Simulation summary

| formula | space group | case | method | remark | result |
|---|---|---|---|---|---|
| Ir7 Rh2 | P-31m | - | r2SCAN+SOC | - | theoretical band gap 0.00 eV |
| Mg1 N1 Y3 | R-3c | - | r2SCAN | - | formation energy -0.85 eV/atom |
| Cu2 Ge3 Sr3 | Cmcm | (110) slab, 7.9 Å thick film | PBEsol | - | work function 3.12 eV |
| Al1 Ba1 Ga1 | P-6m2 | (11-20) slab, 17.7 Å thick film | r2SCAN | - | density of states within about 0.2 eV of the Fermi level 0.628 states/eV per atom |
| C1 Hf2 In2 Ti4 | I4/mmm | - | r2SCAN | - | density of states within about 0.2 eV of the Fermi level 0.886 states/eV per atom |
| As1 Sc5 Se4 | Immm | (100) slab, 5.7 Å thick film | HSE06 | doubtful: it includes the strain energy of another functional's geometry | surface energy 0.95 J/m2 |
| Au2 Sb1 | P63/mmc | (11-20) slab, 10.4 Å thick film | r2SCAN | - | mean distance to the nearest neighbour 2.729 Å; distance between the film's outermost nuclei 8.611 Å; shortest distance between two atoms 2.688 Å |
| Cr3Si-type Ta3Pt | - | - | mBEEF | doubtful: the average over energy may be far from the value at the Fermi level itself, and can even change the other way | density of states within about 0.4 eV of the Fermi level 0.946 states/eV per atom |